We ran r2SCAN on r2SCAN+rVV10 geometries on a surface Ir atom (bonded to 9 Ir, and to N of the adsorbate; 1.1 Å below the adsorbate-free surface's top heavy atom) beside intact adsorbed pyridine on O-covered Ir(111) (0.25 ML, fcc sites, 2×2) (coverage 0.98 per nm²) (remark: at best metastable, as a reacted form is lower) and found that its initial-state Bader charge of Ir (no core hole) is 0.14 e and its net Bader charge of the core-ionized iridium atom, core-hole charge included is -0.02 e.